* cadmium zinc sulfide Cd$_{3}$ZnS$_{4}$ (P3m1): r²SCAN E$_{form}$ -0.82 eV atom⁻¹